DFT results

clean (110) facet of W, reaction [C2H5O]* + Mo(NtBu)2(NMe2)2 → NMe2* + [C2H5O]Mo(NtBu)2(NMe2) (Mo(NtBu)2(NMe2)2 = bis(tert-butylimido)bis(dimethylamido)molybdenum) at a full inhibitor layer of ethanol (bound by EtOH → C2H5O* + ½ H2; 6.7 per nm²), less one molecule per cell,, 1.48 nm² slab cell, gas phase at 10 Pa by transition-state theory on optB88-vdW//r2SCAN+rVV10 (remark: not checked against measurements; a higher saddle may lie on the way; an inhibitor lifts off the surface, over an unknown barrier; an unconfirmed saddle; the reference layer relaxed to a lower form; with estimated vibrations) → log10 k_fwd (k_fwd in s⁻¹, adsorbed reactant) at 250 °C -21.4
amorphous Si3N4, surface groups: 4.3 NH2/nm² + 4.3 NH/nm², reaction [C2H3O2]* + Ru(dmpd)2 → dmpd* + [C2H3O2]Ru(dmpd) (Ru(dmpd)2 = bis(2,4-dimethylpentadienyl)ruthenium) at a full inhibitor layer of acetic acid (bound by AcOH + NH2* → C2H3O2* + NH3; 4.3 per nm²), less one molecule per cell,, 1.16 nm² slab cell, gas phase at 10 Pa by transition-state theory on rev-vdW-DF2//r2SCAN+rVV10 (remark: not checked against measurements; from a constrained structure, not a true saddle; its edge-sharing tetrahedra may be unusually reactive; one patch of a glass that a learned potential made; the slab has a lower form; with estimated vibrations) → log10 k_fwd (k_fwd in s⁻¹, adsorbed reactant) at 250 °C -30.0
clean (0001) facet of Ru, reaction HfCp2Me2 → C12H15Hf* + H* (by C-H scission; HfCp2Me2 = bis(cyclopentadienyl)dimethylhafnium), 1.01 nm² slab cell, gas phase at 10 Pa by transition-state theory on rev-vdW-DF2//r2SCAN+rVV10 (remark: this method missed its lab check on sticking probabilities; a lower path may exist; with estimated vibrations) → log10 k_fwd (k_fwd in s⁻¹, adsorbed reactant) at 250 °C 7.2
amorphous SiO2 with 4.1 OH/nm², reaction [C2H3O2]* + AlMe3 → Me* + [C2H3O2]AlMe2 (AlMe3 = trimethylaluminium) at a full inhibitor layer of acetic acid (bound by AcOH + OH* → C2H3O2* + H2O; 3.4 per nm²), less one molecule per cell,, 1.45 nm² slab cell, gas phase at 10 Pa by transition-state theory on rev-vdW-DF2//r2SCAN+rVV10 (remark: not checked against measurements; from a constrained structure, not a true saddle; one patch of a glass that a learned potential made; the slab has a lower form; with estimated vibrations) → log10 k_fwd (k_fwd in s⁻¹, adsorbed reactant) at 250 °C 2.2
amorphous WO3 with 4.1 OH/nm² (model of the native oxide on W), reaction Ru(C6H6)(chd) → C12H13Ru* + H* (by C-H scission; Ru(C6H6)(chd) = (benzene)(1,3-cyclohexadiene)ruthenium), 1.46 nm² slab cell, gas phase at 10 Pa by transition-state theory on optB88-vdW//r2SCAN+rVV10 (remark: r2SCAN+rVV10 missed its lab check on sticking probabilities; a lower path may exist; one patch of a glass that a learned potential made; with estimated vibrations) → log10 k_fwd (k_fwd in s⁻¹, adsorbed reactant) at 250 °C -1.5
pristine C54-TiSi2(001), reaction MoO2Cl2 → MoOCl2* + O* at a full inhibitor layer of aniline (bound by aniline → C6H6N* + H*; 4.5 per nm²), 1.57 nm² slab cell, gas phase at 10 Pa by transition-state theory on optB88-vdW//r2SCAN+rVV10 (remark: not checked against measurements; from a constrained structure, not a true saddle; the slab has a lower form; the top may be a constrained point on the way into the layer; with estimated vibrations) → log10 k_fwd (k_fwd in s⁻¹, adsorbed reactant) at 400 °C 1.9
amorphous HfO2 with 6.7 OH/nm², reaction Hf(NMe2)4 → HfC8H24N4(H)* (in which the surface's O-H bond parts, with what it took from the surface in brackets; Hf(NMe2)4 = tetrakis(dimethylamido)hafnium) at a full inhibitor layer of pivalic acid (bound by tBuCOOH + OH* → C5H9O2* + H2O; 3.3 per nm²), 1.19 nm² slab cell, gas phase at 10 Pa by transition-state theory on rev-vdW-DF2//r2SCAN+rVV10 (remark: not checked against measurements; an unconfirmed saddle; one patch of a glass that a learned potential made; with estimated vibrations) → log10 k_fwd (k_fwd in s⁻¹, adsorbed reactant) at 250 °C -8.7
bare TiN(100) slab, reaction [C2H6N]* + Ru(EtCp)2 → EtCp* + [C2H6N]Ru(EtCp) (Ru(EtCp)2 = bis(ethylcyclopentadienyl)ruthenium) at a full inhibitor layer of bis(dimethylamino)dimethylsilane (bound by SiMe2(NMe2)2 → SiC4H12N* + C2H6N*; 1.1 per nm²), 1.78 nm² slab cell, gas phase at 10 Pa by transition-state theory on rev-vdW-DF2//r2SCAN+rVV10 (remark: not checked against measurements; from a constrained structure, not a true saddle; with estimated vibrations) → log10 k_fwd (k_fwd in s⁻¹, adsorbed reactant) at 250 °C -25.7
disordered RuO2 adlayer on Ru(0001) with surface OH coverage of 3.8 per nm² (model of native RuOx on Ru), reaction MoCl5 → MoCl4* + Cl* at a full inhibitor layer of acetic acid (bound by AcOH + OH* → C2H3O2* + H2O; 3.8 per nm²), 1.57 nm² slab cell, gas phase at 10 Pa by transition-state theory on optB88-vdW//r2SCAN+rVV10 (remark: not checked against measurements; its electronic state is in doubt; one patch of a glass that a learned potential made; other bonds change too; with estimated vibrations) → log10 k_fwd (k_fwd in s⁻¹, adsorbed reactant) at 400 °C 11.7, base-10 logarithm of the reverse rate coefficient in s⁻¹ at 400 °C 8.5, log10 of the site-normalised forward rate (s⁻¹) at 400 °C, reverse step neglected 4.1
amorphous Al2O3 with 7.2 OH/nm², reaction O-H* + Mo(NMe2)4 → O-Mo(NMe2)3* + HNMe2 (Mo(NMe2)4 = tetrakis(dimethylamido)molybdenum) at a full inhibitor layer of (dimethylamino)trimethylsilane (bound by SiMe3(NMe2) + H* → SiC3H9* + C2H7N; 2.7 per nm²), 1.11 nm² slab cell, gas phase at 10 Pa by transition-state theory on HSE06-D3(BJ)//r2SCAN+rVV10 (remark: not checked against measurements; one patch of a glass that a learned potential made; the slab has a lower form; with estimated vibrations) → log10 k_fwd (k_fwd in s⁻¹, adsorbed reactant) at 250 °C -15.0
OH-covered Cu2O(100) (5.6 bridging OH per nm²), a model for native Cu oxide, reaction BuSH → SBu* + H* (by S-H scission; BuSH = butanethiol), 1.43 nm² slab cell, gas phase at 10 Pa by transition-state theory on HSE06-D3(BJ)//r2SCAN+rVV10 (remark: r2SCAN+rVV10 missed its lab check on sticking probabilities; with estimated vibrations) → log10 k_fwd (k_fwd in s⁻¹, adsorbed reactant) at 250 °C 6.1
silicon (100) surface, 2×1 dimer reconstruction, with one chlorine atom on each dimer atom, reaction Cl* + MoO2Cl2 → MoO2Cl3* (bound by one of its O in the place of that Cl), 1.18 nm² slab cell, gas phase at 10 Pa by transition-state theory on optB88-vdW//r2SCAN+rVV10 (remark: r2SCAN+rVV10 missed its lab check on sticking probabilities; with estimated vibrations) → log10 k_fwd (k_fwd in s⁻¹, adsorbed reactant) at 250 °C 6.3
amorphous MoO3 surface bearing 4.1 OH groups per square nanometer, a model of the native oxide on Mo metal, reaction O-[C3H9Si]* + Hf(NMe2)4 → O-Hf(NMe2)3* + [C3H9Si]NMe2 (Hf(NMe2)4 = tetrakis(dimethylamido)hafnium) at a full inhibitor layer of (dimethylamino)trimethylsilane (bound by SiMe3(NMe2) + H* → SiC3H9* + C2H7N; 2.7 per nm²), less one molecule per cell,, 1.46 nm² slab cell, gas phase at 10 Pa by transition-state theory on rev-vdW-DF2//r2SCAN+rVV10 (remark: not checked against measurements; from a constrained structure, not a true saddle; its electronic state is in doubt; may be too low, as electrons probably enter the slab's coarsely sampled conduction band; one patch of a glass that a learned potential made; with estimated vibrations) → log10 k_fwd (k_fwd in s⁻¹, adsorbed reactant) at 250 °C -15.0
amorphous Ta2O5 with 4.7 OH per nm², reaction O-[C5H13O2Si]* + Ru(EtCp)2 → O-Ru(EtCp)* + [C5H13O2Si]EtCp (Ru(EtCp)2 = bis(ethylcyclopentadienyl)ruthenium) at a full inhibitor layer of trimethoxy(propyl)silane (bound by Si(nPr)(OMe)3 + H* → SiC5H13O2* + CH4O; 1.6 per nm²), less one molecule per cell,, 1.27 nm² cell, gas at 10 Pa by transition-state theory on rev-vdW-DF2//r2SCAN+rVV10 (remark: not checked against measurements; from a constrained structure, not a true saddle; one patch of a glass that a learned potential made; the slab has a lower form; with estimated vibrations) → log10 k_fwd (k_fwd in s⁻¹, adsorbed reactant) at 250 °C -39.3
clean (111) facet of Cu, reaction RuO4 → RuO3* + O* at a full inhibitor layer of benzenethiol (bound by PhSH → C6H5S* + ½ H2; 5.4 per nm²), less one molecule per cell,, 1.48 nm² slab cell, gas phase at 10 Pa by transition-state theory on optB88-vdW//r2SCAN+rVV10 (remark: not checked against measurements; from a constrained structure, not a true saddle; the adsorbed precursor is ionized, so this holds only at about one per cell; the inhibitors move aside, over an unknown barrier; the top may be a constrained point on the way into the layer; with estimated vibrations) → log10 k_fwd (k_fwd in s⁻¹, adsorbed reactant) at 250 °C 1.9
amorphous TiO2 with 4.1 OH/nm², reaction [C4H12NSi]* + Ru(tmm)(CO)3 → [C4H12NSi]Ru(tmm)(CO)2* + CO (Ru(tmm)(CO)3 = tricarbonyl(trimethylenemethane)ruthenium) at a full inhibitor layer of bis(dimethylamino)dimethylsilane (bound by SiMe2(NMe2)2 + H* → SiC4H12N* + C2H7N; 2.0 per nm²), less one molecule per cell,, 1.46 nm² slab cell, gas phase at 10 Pa by transition-state theory on optB88-vdW//r2SCAN+rVV10 (remark: not checked against measurements; an unconfirmed saddle; one patch of a glass that a learned potential made; with estimated vibrations) → log10 k_fwd (k_fwd in s⁻¹, adsorbed reactant) at 250 °C -7.8